Calculated properties

| formula | space group | method | remark | alloy formation enthalpy from the P3m1 parent compounds W2Ta2S3Se5 and W2Ta2S3Te5 [meV atom⁻¹] |
|---|---|---|---|---|
| W2Ta2S3Te3Se2 | P3m1 | DFT-LDA | doubtful: it includes the strain energy of another functional's geometry | 9.682 |